a mean-field microkinetic model on r2SCAN+rVV10//rev-vdW-DF2 (worse than guessing on published processes) gives thermal atomic layer deposition of iridium on Ir(111) using CpIr(CO)2 followed by O₃ and then H₂ (doses: 10 Pa for 2 s then 100 Pa for 10 s then 100 Pa for 10 s, with 5 s purges) (remark: this model missed its lab check; the precursor already loosens a ligand as it lands; the model has no sink for the precursor's carbon, so any that stays limits growth; self-limited growth) a net growth per cycle of iridium at a deposition temperature of 100 °C of 0.36 atoms/nm², a net growth per cycle of iridium at a deposition temperature of 200 °C of 2.0 atoms/nm², a net growth per cycle of iridium at a deposition temperature of 300 °C of 6.3 atoms/nm² and a net growth per cycle of iridium at a deposition temperature of 400 °C of 4.4 atoms/nm².